[DFT-r2SCAN] LuSc5IrO12 (space group P1, #1): net spin moment = 0.16 μ_B/atom
[DFT-HSE06] PdAl2 (space group Fm-3m, #225), silver dopant on a palladium site, substituted fraction x = 1/8: ΔE_sub = 2.09 eV
[MS-PBEl] BaIr2As2(100) (space group I4/mmm, #139), slab thickness = 6.1 Å: workfunction = 3.79 eV
[DFT-r2SCAN] Pd2BiO4 (space group P-1, #2), tin dopant on a bismuth site, substituted fraction x = 1/4: electronic DOS in a window of about ±0.4 eV centered on the Fermi energy = 0.198 states/eV per atom
[DFT-HSE06] Ca2GaGeAs(010) (space group P21/m, #11), slab thickness = 8.3 Å: theoretical direct band gap = 0.345 eV
[DFT-PBEsol] Ta4Co5(100) (space group I4/mmm, #139), slab thickness = 8.0 Å: ⟨dNN⟩ = 2.456 Å, distance between the top and bottom atomic planes of the slab = 6.979 Å, minimum nearest-neighbour distance = 2.432 Å
[DFT-r2SCAN] CoCuF6 (space group R-3), Fe substituting for Co, 1 in 4 (remark: doubtful: the cells may differ in a second way, such as a distortion that only some of them made, so their differences needn't come from the stated change): electronic DOS in a window of about ±0.4 eV centered on the Fermi energy = 0.093 states/eV per atom, spin polarization near the Fermi level = -16.05 %
[DFT-HSE06] Co4PdNi(11-20) (space group P3m1, #156), slab thickness = 3.8 Å (remark: doubtful: the run may have ended in a false, metastable or unconverged electronic or spin state): workfunction = 4.55 eV
[r2SCAN+D3(BJ)] monoclinic CaGe2O5, bismuth dopant on a germanium site (4-fold site), substituted fraction x = 1/8: total spin moment per cell = 1 μB, largest on-site spin moment = 0.208 μB
[DFT-HSE06] Ag3P11 (space group Cm), Pt substituting for Ag (site 3 of 3), 1 in 6: theoretical largest Eg near the Fermi energy = 1.046 eV, theoretical electronic gap between occupied and empty levels = 0.000 eV
[DFT (LDA)] La3ZnIn2 (space group P-3m1), (10-10) surface, 9.4 Å film (remark: doubtful: it includes the strain energy of another functional's geometry): surface energy γ = 0.94 J m⁻²
[DFT-PBEsol] Au2GaTe3 (space group Cc, #9), bromine dopant on a tellurium site (site 3 of 3), substituted fraction x = 1/18: ΔE_sub = -0.24 eV